Within r²SCAN, SiO2 in P3121 (α-quartz structure, in tension along [10-11], other stresses relaxed) (remark: the indices depend on the axes' setting, which may be turned 180° about c from the usual one) is found to have a bond distance r_Si–O (bond with the largest elongation, ε_tensile = 0%) of 1.613 angstrom, a bond distance r_Si–O (bond with the largest elongation, ε_tensile = 1%) of 1.614 angstrom, a bond distance r_Si–O (bond with the largest elongation, ε_tensile = 2.5%) of 1.615 angstrom, a bond distance r_Si–O (bond with the largest elongation, ε_tensile = 5%) of 1.619 angstrom, a bond distance r_Si–O (bond with the largest elongation, ε_tensile = 7.5%) of 1.624 angstrom and a bond distance r_Si–O (bond with the largest elongation, ε_tensile = 8.8%) of 1.629 angstrom.